| compound | space group | method | calculated band gap [eV] |
|---|---|---|---|
| orthorhombic Hg2Mn2STe3 | Pmmm, no. 47 | r2SCAN | 0.00 |